DFT results

Cs3NaO (space group P63/mmc) by r²SCAN+rVV10 => net spin moment 0.0 μB/atom